Computed values

According to HSE06, N-for-O substitution in a monoclinic HfO2(001) stack with TiN(111) electrodes on both sides (1.1 Å from the outermost electrode layer at interface 1, site with 2 Hf + 1 Ti nearest neighbours, areal density 6.3×10¹³ cm⁻²) (remark: one site in one model; the defect moves or rebonds away from this site; far spins add noise; not checked against measurements) has an E_f at the electrode's E_F (N2 and O2 molecule references) of 2.70 eV.